First-principles data

With ωB97M(2)//PBE0-D3(BJ), we obtain for gaseous WI2 an energy of the broken-symmetry triplet relative to the quintet of 55.9 kJ/mol. With ωB97M-V//PBE0-D3(BJ), we obtain for gaseous NbBr an energy of the broken-symmetry triplet relative to the quintet of 57.5 kJ/mol. Calculations on gaseous RuI2 with ωB97M(2)//PBE0-D3(BJ) (remark: spin-orbit coupling is treated only roughly) yield an energy of the broken-symmetry triplet relative to the quintet of 84.1 kJ/mol. Calculations on gaseous RuBr2 with r2SCAN-D4//PBE0-D3(BJ) (remark: spin-orbit coupling is treated only roughly) yield an energy of the broken-symmetry triplet relative to the quintet of 71.8 kJ/mol. With ωB97M(2)//PBE0-D3(BJ), we obtain for gaseous NbF an energy of the broken-symmetry triplet relative to the quintet of 48.5 kJ/mol. With r2SCAN-D4//PBE0-D3(BJ), we obtain for gaseous ReI3 an energy of the broken-symmetry triplet relative to the quintet of 48.1 kJ/mol and an energy of the broken-symmetry singlet relative to the quintet of 60.2 kJ/mol. With ωB97M-V//PBE0-D3(BJ), we obtain for gaseous NbCl an energy of the broken-symmetry triplet relative to the quintet of 57.3 kJ/mol. With r2SCAN-D4//PBE0-D3(BJ), we obtain for gaseous MoO an energy of the broken-symmetry triplet relative to the quintet of 43.8 kJ/mol and an energy of the broken-symmetry singlet relative to the quintet of 69.9 kJ/mol.